First-principles data

ZrInSe (space group P4/nmm)
functional: HSE06
computed bandgap energy: 0.00 eV

cooperite (PtS), biaxially strained by -0.8% in the (110) plane
functional: M08-HX
computed bandgap energy: 4.20 eV
measured: PtS (tetragonal, B17, P42/mmc): band gap = 0.64 eV (polycrystal, thermal gap, p-type)